H4P4O12 [I-4, No. 82]
functional: r2SCAN
cell volume per atom: 15.9 Å3/atom

C14 MgZn2
functional: r2SCAN
density: 5.36 g/cm³
atomisation energy per atom: 1.72 eV/atom
electronic density of states at the Fermi level N(EF): 0.21 per eV per atom
experiment: MgZn2 (η', distorted Ni2In (B8_2) type, P21/m): density 4.34 g/cm³ (density from lattice constants, precipitate in Al-Zn-Mg alloy, electron diffraction)

cesium ruthenium oxide (CsRuO3) [P-6m2, No. 187]
functional: r2SCAN
maximum magnetic moment on an individual atom: 1.05 μ_B
Js: 0.00 T
FM stabilisation energy against the most favourable competing order: -148.6 meV per magnetic atom

BiIrOS2 [C2/m, No. 12]
functional: r2SCAN+D4
net magnetization: 0.00 Bohr magnetons per atom

titanium(III) oxyfluoride [Cmmm, No. 65]
functional: r2SCAN+rVV10
enthalpy of formation: -3.35 eV/atom

strontium lanthanum nickel oxide (SrLaNiO4) [I4mm, No. 107]
functional: r2SCAN
remark: the magnetic order is undecided
maximum magnetic moment on an individual atom: 0.99 μ_B
Js: 0.00 T
abs(P(EF)): 0.0 %
FM stabilisation energy against the most favourable competing order: -1 meV per magnetic atom

Cs2CuInCl6 [P63mc]
functional: r2SCAN+rVV10
net magnetization: 0.00 Bohr magnetons per atom

Hg2GeTe4 [I-42m, No. 121]
functional: r2SCAN+rVV10
net magnetization: 0.00 Bohr magnetons per atom